Simulation summary

Cd5Mg2STe6 [No. 8], uniaxial strain ∥ [010]: -2% by HSE06 -> theoretical band gap Eg 1.7 eV
Nb6C5S [No. 162] by PBEsol -> density of states within about 0.4 eV of the Fermi energy 0.458 states/eV per atom
Ta2O5 [P-1], on the lattice of V2O5 by rev-vdW-DF2 (remark: doubtful) -> direction-averaged hole mass mh (harmonic mean) 1.761 m_e
Ca3Nb2TiO9 [P-3m1] by HISS -> density of states within about 0.4 eV of the Fermi energy 0.183 states/eV per atom
Ga4Ag3PdSrBa [No. 24], uniaxial strain ∥ [001]: +4.5% by HSE06 -> theoretical band gap Eg 0.0 eV
Ga2Mo [No. 180], under biaxial strain of +1.5% in the (0001) plane by PBEsol -> atomic volume 18 A^3/atom
V4Se7S [No. 156], in the ferromagnetic phase by rVV10 -> formation energy from the elements -0.7 eV atom⁻¹
Bi2SSe2 [No. 160] by rev-vdW-DF2 -> B0 36 GPa